1. elemental selenium (Pmma), +2.4% (100) biaxial strain: r2SCAN+D4 (remark: doubtful) ⟨v_F⟩ 11.96 10⁵ m/s